DFT results

Formula; Case; Functional; Remark; Insertion energy (from the gas phase, negative when bound) [eV]
amorphous SiO2; one CO2 molecule, at one cell's lowest site, centred 3.17 Å from the nearest atom of the undisturbed glass, closest contact O to O 3.04 Å; r2SCAN on r2SCAN+rVV10 geometries; "not checked against measurements; a learned potential made the glass"; -0.21